First-principles data

Calculations on tetragonal NSi₂ThV₂(001) (P4/mmm) with r²SCAN yield a vacuum work function of 3.03 eV.
With r2SCAN+rVV10, we obtain for cubic PtSbTl(310) (F4̄3m) a vacuum work function of 4.15 eV.
Calculations on orthorhombic Ac₂GaNi₂(310) (Immm) (ISPIN = 1) with r²SCAN yield a vacuum work function of 2.92 eV.
Calculations on triclinic Bi₈Rh₅(100) (P1̄) with r2SCAN+rVV10 yield a vacuum work function of 4.04 eV.
Calculations on rhombohedral N₆NaTi₃W₂(0001) (R3̄m) with r²SCAN yield a vacuum work function of 2.30 eV.
Calculations on hexagonal KO₃W(112̄0) (P6₃/mmc) with r²SCAN yield a vacuum work function of 3.38 eV.
With r²SCAN, we obtain for cubic Co₂SbSc(110) (Fm3̄m) a vacuum work function of 3.91 eV.
Calculations on hexagonal Hf₂TiW₃(101̄0) (P6₃/mmc) with r²SCAN yield a vacuum work function of 3.97 eV.
With r²SCAN, we obtain for tetragonal Ca₃Pt₂(210) (P4/mbm) a vacuum work function of 2.60 eV.
With r²SCAN, we obtain for monoclinic AuLaPtSn₂(013) (P2₁/m) a vacuum work function of 4.09 eV.
Calculations on the (0001) surface of La2Ni2Se (P63/mmc) with r²SCAN yield a vacuum work function of 4.55 eV.
Calculations on rhombohedral Al₃Ca(112̄0) (R3̄m) with r²SCAN yield a vacuum work function of 4.00 eV.